Simulation summary

Calculations on orthorhombic SnAl$_2$LaSi in Cmcm with PET-OMat-S (machine-learned potential) yield an average volume per atom of 23 Å^3/atom.
Calculations on monoclinic Ge$_4$SeS$_3$ in Pm with rVV10 yield an average volume per atom of 23 Å^3/atom.
With PET-OMAD-S (machine-learned potential), we obtain for orthorhombic Al$_6$P$_2$As$_3$Sb in Pmm2 an average volume per atom of 23 Å^3/atom.
With r2SCAN meta-GGA, we obtain for monoclinic AgNiSr$_3$ in C2/m an average volume per atom of 36 Å^3/atom.